Computed values

- Pb2GaNbO6 (P4/mmm): PBEsol formation energy -1.92 eV per atom
- Sn2Pb3Si3 (P3m1): PBEsol formation energy 0.30 eV per atom
- HfMoTi2O8 (Cmmm): r2SCAN magnetic moment 0.17 μB per atom
- Hf4CN3 (C2/m), (001) in-plane biaxial strain of -3%: PBE longest distance from C to its first shell of neighbours 2.260 Å, strain normal to the (001) plane 1.935 %